RbCd(NO2)3 (R3) by r²SCAN → computed band-gap energy 2.73 eV